DFT results

At the DFT-r2SCAN level, CaAg12 (space group No. 139) shows a volume of 19.0 Å^3/atom.
According to DFT-r2SCAN, Ti8GaGe2 (space group No. 12) has a volume of 16.5 Å^3/atom.
According to DFT-r2SCAN, YCo6Si6 (space group No. 191) has a volume of 12.1 Å^3/atom.
According to DFT-r2SCAN, FeCoB2 (space group No. 38) has a volume of 7.8 Å^3/atom.